Computed values

DFT (PBE) gives CaV2As2 (P-3m1) (biaxially strained by -0.75% in the (0001) plane) a strain normal to the (0001) plane of 0.484 %.
DFT (PBE) gives Ti3Hf2C2N3 (R3m) (-2.4% biaxial strain in the (0001) plane) a strain normal to the (0001) plane of 1.416 %.
DFT (PBE) predicts that Ga2AlPAs2 (P3m1) (biaxially strained by -1% in the (0001) plane) has a strain normal to the (0001) plane of 0.448 %.
DFT (r2SCAN) predicts that Si3As3N (P63/m) (biaxially strained by +1.5% in the (0001) plane) has a strain normal to the (0001) plane of -1.191 %.
DFT (PBEsol) gives SrZrPt2Bi2 (R3m) (biaxially strained by +2.25% in the (0001) plane) a strain normal to the (0001) plane of -2.561 %.
DFT (PBEsol) gives GeSi7 (R3m) (biaxially strained by +0.8% in the (0001) plane) a strain normal to the (0001) plane of -0.349 %.
rev-vdW-DF2 gives TaMoTe4 (P-6m2) (biaxially strained by +1.2% in the (0001) plane) a strain normal to the (0001) plane of -0.856 %.
DFT (PBEsol) gives HfZrSe4 (R-3m) (biaxially strained by +1% in the (0001) plane) a strain normal to the (0001) plane of -0.591 %.
DFT-LDA gives Pb4Sn3Se7 (R-3m) (+2% biaxial strain in the (0001) plane) a strain normal to the (0001) plane of -2.232 %.
DFT (PBEsol) gives Zn3InAlO6 (R3m) (biaxially strained by -1% in the (0001) plane) a strain normal to the (0001) plane of 0.851 %.
DFT (r2SCAN) predicts that Sn2SiGe3 (P3m1) (+0.75% biaxial strain in the (0001) plane) has a strain normal to the (0001) plane of -0.218 %.
DFT (PBEsol) gives SnGe7 (R3m) (-1.5% biaxial strain in the (0001) plane) a strain normal to the (0001) plane of 0.734 %.